r²SCAN predicts that a neutral tellurium vacancy (VTe) (next to 3 Nb) in NbMoTe4 (#187) (24-atom supercell) has a mean density of states in a window of roughly ±0.4 eV centred on E_F of 0.257 states/eV per atom.
GGA-PBE gives Fe6AlInC2 (#225) a mean density of states in a window of roughly ±0.4 eV centred on E_F of 0.948 states/eV per atom, a spin polarisation near the Fermi level of -39.24 % and a maximum atom-resolved spin moment of 1.097 μ_B.
LDA predicts that a neutral oxygen vacancy (VO) in rutile-type IrO2 (24-atom supercell) has a mean density of states in a window of roughly ±0.4 eV centred on E_F of 0.473 states/eV per atom.
r²SCAN predicts that a substitutional germanium impurity at the antimony site (GeSb) in breithauptite (NiSb) (#194) (1 of 16 replaced) has a mean density of states in a window of roughly ±0.4 eV centred on E_F of 0.472 states/eV per atom.
GGA-PBEsol predicts that V substituting for Hf in AlB2-type HfB2 (P6/mmm) (1 in 8) has a mean density of states in a window of roughly ±0.4 eV centred on E_F of 0.170 states/eV per atom.
GGA-PBE predicts that MgCu2ZrC2 (#123) has a mean density of states in a window of roughly ±0.4 eV centred on E_F of 0.477 states/eV per atom, a VRH shear modulus G of 67.29 GPa, an aggregate Young's modulus Y (VRH) of 173.7 GPa, an elastic stiffness c11 of 260.8 GPa, an elastic stiffness c12 of 62.75 GPa and an elastic stiffness c13 of 61.49 GPa.
rev-vdW-DF2 predicts that a neutral magnesium vacancy (VMg) in MgAlB4 (#71) (24-atom supercell) has a mean density of states in a window of roughly ±0.4 eV centred on E_F of 0.198 states/eV per atom.
rev-vdW-DF2 predicts that W2B (#140) has a mean density of states in a window of roughly ±0.4 eV centred on E_F of 0.550 states/eV per atom.
PBEsol+D3(BJ) predicts that GaAlPSb (#160) has a mean density of states in a window of roughly ±0.4 eV centred on E_F of 0.053 states/eV per atom.
rev-vdW-DF2 gives Mn8Ru4SiGe3 (#215) (remark: doubtful) a mean density of states in a window of roughly ±0.4 eV centred on E_F of 0.521 states/eV per atom and a maximum atom-resolved spin moment of 2.667 μ_B.
PW91 predicts that Au2Cu3Al5 (#12) has a mean density of states in a window of roughly ±0.4 eV centred on E_F of 0.233 states/eV per atom.
rSCAN gives CSi3 (#166) (remark: doubtful) a mean density of states in a window of roughly ±0.4 eV centred on E_F of 0.151 states/eV per atom.
GGA-PBEsol predicts that a (11-20) slab of niccolite (NiAs) (7.3 Å thick film) has a mean density of states in a window of roughly ±0.4 eV centred on E_F of 0.636 states/eV per atom.
rev-vdW-DF2 predicts that I substituting for Te (next to 3 W) in TaWSe2Te2 (P3m1) (12.5% I) has a mean density of states in a window of roughly ±0.4 eV centred on E_F of 0.473 states/eV per atom.
GGA-PBE gives a neutral W vacancy (next to 4 Mo, 4 Nb and 6 W) in Nb2W3Mo2 (R3m) (28-atom cell) a mean density of states in a window of roughly ±0.4 eV centred on E_F of 0.598 states/eV per atom.
GGA-PBE predicts that a substitutional lanthanum impurity at the yttrium site (LaY) in AlB2-type YB2 (1 of 8 replaced) has a mean density of states in a window of roughly ±0.4 eV centred on E_F of 0.378 states/eV per atom.